Calculated properties

[SevenNet-l3i5+D3(BJ) (machine-learned potential)] ScFClI (R3m): formation enthalpy = -2.43 eV/atom
[HSE06] SrGa2B2N (I4/mmm): formation enthalpy = -0.32 eV/atom
[HSE06] fluorite-type Al2Cu (Fm-3m) (remark: doubtful: it includes the strain energy of another functional's geometry): formation enthalpy = -0.17 eV/atom; vs observed: Al2Cu (I4/mcm): formation enthalpy -9.75 kcal/mol (298 K)
[MACE-MPA-0 (machine-learned potential)] Sr2Pb3GeSb3As (Cm): formation enthalpy = -0.39 eV/atom
[AM05] Cs2BaZn2Se4 (C2/m) (remark: doubtful: it includes the strain energy of another functional's geometry): formation enthalpy = -1.17 eV/atom
[rVV10] BaRuRhP2 (I-4m2): formation enthalpy = -0.96 eV/atom
[LDA] Ni4Cu3 (R3) (remark: doubtful: it includes the strain energy of another functional's geometry): formation enthalpy = 0.05 eV/atom
[PET-OMat-S (machine-learned potential)] MgZrAuAg (F-43m): formation enthalpy = -0.41 eV/atom
[HSE06] InAl4As2Sb3 (Cm): formation enthalpy = -0.37 eV/atom
[PET-OMat-S (machine-learned potential)] V2Ni (Fmmm): formation enthalpy = -0.14 eV/atom
[r2SCAN] Pd10MgZn (C2/m): formation enthalpy = -0.29 eV/atom
[PBEsol] Y2IrGa3 (Cm): formation enthalpy = -0.78 eV/atom
[PET-MAD-S 1.6 (machine-learned potential)] Sc4GaAl3N8 (R3m): formation enthalpy = -1.63 eV/atom
[LDA] stannite-type Cu2HgSnTe4: formation enthalpy = -0.08 eV/atom
[PBEsol] LaPbSOCl (Pm): formation enthalpy = -1.93 eV/atom
[r2SCAN] ScZrSi2Bi2 (P4mm): formation enthalpy = -0.41 eV/atom
[r2SCAN] NbCu3 (I4/mmm): formation enthalpy = 0.09 eV/atom
[PBEsol] Ca4Zn2Ni3Ru (Cm): formation enthalpy = -0.16 eV/atom
[vdW-DF] LaInS2 (R-3m) (remark: doubtful: it includes the strain energy of another functional's geometry): formation enthalpy = -1.53 eV/atom
[r2SCAN] Ag2YBiTe4 (P2/m): formation enthalpy = -0.60 eV/atom
[optB86b-vdW] MgCu3B (P6_3/mmc): formation enthalpy = 0.08 eV/atom
[HSE06] thortveitite-type Co2As2O7: formation enthalpy = -1.42 eV/atom
[PET-MAD-S 1.6+D3(BJ) (machine-learned potential)] ZnSnF6 (R-3): formation enthalpy = -2.72 eV/atom
[optB88-vdW] TaWSSe3 (P3m1): formation enthalpy = -0.80 eV/atom
[HSE06] TiTaAu (P4/nmm): formation enthalpy = -0.28 eV/atom
[PET-OMat-S (machine-learned potential)] GaN (P42/mnm): formation enthalpy = -0.47 eV/atom; vs observed: GaN (P63mc): formation enthalpy -160 kJ/mol
[r²SCAN+rVV10] CaLaAuCu (Amm2): formation enthalpy = -0.47 eV/atom
[HSE06] Pd3Ni3CuAu2In3 (P-1): formation enthalpy = -0.31 eV/atom
[LDA] SrCaMgP2 (Cmc21): formation enthalpy = -1.15 eV/atom
[MS1] Li2Pd3O4 (Immm): formation enthalpy = -1.06 eV/atom
[LDA] Ca2MgS3 (P-3m1): formation enthalpy = -2.09 eV/atom
[HSE06] VWMoRu (F-43m) (remark: doubtful: it includes the strain energy of another functional's geometry): formation enthalpy = -0.11 eV/atom